compound & symmetry & method & result \\
\hline
Ba₂NpSe₂S₂ & I4/mmm, No. 139 & r2SCAN+rVV10 & mean Bader basin volume (Ba) 29.4 Å³; mean Bader basin volume (Np) 18.2 Å³; mean Bader basin volume (Se) 44.0 Å³; mean Bader basin volume (S) 28.2 Å³ \\
In₂MoO₆ & P4₂/mnm, No. 136 & DFT-r2SCAN & gap slope with pressure 11.2 meV/GPa; calculated gap slope with log volume -2.10 eV; calculated least direct gap slope with log volume -2.10 eV; hydrostatic bulk modulus 188 GPa \\
KTl2VSe4 & I-42m & r2SCAN+rVV10 & mean electron mass 2.10 m_e \\
Sr₃Ga₂SbO₉ & P-3m1, No. 164 & DFT-r2SCAN & states at the Fermi level 0.22 per eV per atom \\
CaAu₈Ga₂ & C2/m, No. 12 & DFT-r2SCAN & permittivity at 633 nm (ε1) -17; permittivity at 633 nm (ε2) 21 \\
Cs10CaSn12 & I-43m & DFT-r2SCAN & gap slope with pressure 78.2 meV/GPa; calculated gap slope with log volume -1.23 eV; calculated least direct gap slope with log volume -1.44 eV; hydrostatic bulk modulus 15.7 GPa \\
CaPdGa₁₁ & C2/m, No. 12 & DFT-r2SCAN & reflectance (450 nm) 79 %; reflectance (550 nm) 78 %; reflectance (633 nm) 79 %; reflectance (650 nm) 79 % \\
Ti₃Pd₂Al & Cmmm, No. 65 & DFT-r2SCAN & volume 15.6 Å³/atom \\
BaYCo4O7 & Cc & r2SCAN+U shifted to the HSE06 gap & calculated onset above band gap 0.05 eV; onset of direct absorption at 10 per μm 3.23 eV; direct absorption at 589 nm 3.0 per μm; efficiency of an ideal solar cell 0.5 μm thick by direct absorption 20.6 % \\
In3V2F9 & R-3c & r2SCAN+U & mean Bader charge (In) 0.95 e; mean Bader charge (V) 2.08 e; mean Bader charge (F) -0.78 e \\
MgIr₄Ga₃ & R-3m, No. 166 & DFT-r2SCAN & interband ε2 (3 eV) 14; interband ε2 (5 eV) 7.0 \\
MgIn₂Te₂Se₂ & C2, No. 5 & GW (G0W0 from r2SCAN) & calculated least direct gap 2.31 eV; quasiparticle weight at valence top 0.77; quasiparticle weight at conduction bottom 0.79; calculated band gap with spin-orbit coupling 2.17 eV; calculated least direct gap with spin-orbit coupling 2.17 eV \\